Computed values

Compound & Space group & Case & Method & Remark & Result & lab value \\
\hline
rhombohedral Cs$_{2}$ScInBr$_{6}$ & R$\bar{3}$ & - & optPBE-vdW & without LO-TO splitting & highest Γ-point phonon frequency 214 1/cm & - \\
tetragonal TaNbCuNi & P4mm & - & DFT-LDA & - & calculated E$_{gap}$ 0.00 eV & - \\
trigonal Na$_{2}$H$_{6}$PtO$_{6}$ & P$\bar{3}$ & - & r2SCAN+D3(BJ) & - & maximum zone-centre vibrational frequency of the computational cell 3554 1/cm & - \\
SrCd2TeO6 & R-3 & - & DFT (PBEsol) & - & calculated E$_{gap}$ 1.61 eV & - \\
SnSi7 & Amm2 & - & DFT (PBEsol) & - & K$_{0}$ 83 GPa & - \\
tetragonal Ge & P4$_{3}$2$_{1}$2 & +3.38% shear deformation between [110] and [001] & DFT (PBEsol) & doubtful & low-frequency dielectric constant 38.6 & unstrained Ge (phase not stated): static permittivity 16 (at 0.1 GHz) \\
monoclinic Li$_{2}$MgThTe$_{4}$ & P2/m & - & CAM-B3LYP & without LO-TO splitting & highest Γ-point phonon frequency 242 1/cm & - \\
triclinic PdSe$_{2}$Br$_{6}$ & P$\bar{1}$ & under an applied pressure of 4 GPa & DD-r2SCANH & - & calculated E$_{gap}$ 1.76 eV & - \\
rutile SnO2 & P42/mnm & +4.5% shear strain between [001] and [110] & DFT (PBEsol) & - & strain-induced change in total energy 6.919 meV/atom; stress in shear 4.041 GPa & - \\
CaLiRbSe2 & I-4m2 & - & PET-OMAD-S (machine-learned potential) & without LO-TO splitting & highest Γ-point phonon frequency 314 1/cm & - \\
HfTiAu2 & P4mm & -2.25% biaxial strain in the (001) plane & DFT (r2SCAN) & without LO-TO splitting & highest Γ-point phonon frequency 258 1/cm & - \\
trigonal Cu$_{4}$In$_{3}$GaO$_{8}$ & P$\bar{3}$m1 & - & DFT (PBEsol) & - & K$_{0}$ 139 GPa & - \\